First-principles data

rocksalt MgO, Ga–H complex (Ga_Mg–Hᵢ), charge -1, spin 1/2, about C3v symmetry, nucleus: Mg with 6 O at 2.01 to 2.12 Å, 4.29 Å from the atom with the most spin, mean of 3 alike by r2SCAN on HSE06 geometries (remark: this charge is never the stable one) → e²qQ/h for ²⁵Mg -4.92 MHz, site spin magnetisation (Voronoi-cell integration) 0.010 electrons